Q: What does r2SCAN on HSE06 geometries give for Mn_Ga in wurtzite gallium nitride (space group P63mc) (charge +2, spin 1, about C3v symmetry, nucleus: Ga with 4 N at 1.94 to 1.95 Å, 5.51 Å from the atom with the most spin, mean of 3 alike) (remark: the isotropic part lacks core polarization; in a test radical the isotropic part was over 25% off the all-electron value)?
A: The Fermi contact term for ⁶⁹Ga is 1.03 MHz and the ⁶⁹Ga anisotropic hyperfine parameter b (A∥ = a + 2b) is 0.10 MHz.